First-principles data

pristine TiN(100) against an amorphous SiO$_{2}$ surface carrying 4.1 OH groups per nm², initial uptake of tricarbonyl(trimethylenemethane)ruthenium after the inhibitor butanal (100 Pa; a full layer wherever it stays), precursor at 10 Pa
functional: transition-state theory on optB88-vdW//r2SCAN+rVV10 (no better than guessing on published processes)
remark: r2SCAN+rVV10 missed its lab check on sticking probabilities; first steps on ideal surfaces, not a film's selectivity; one patch of a glass that a learned potential made; the reference surface relaxed to a lower form; the slab has a lower form; this approach missed its lab check on selectivity; uptake on TiN(100) is rough
log10 of the uptake rate on TiN(100) over that on SiO2 (150 °C): -23.4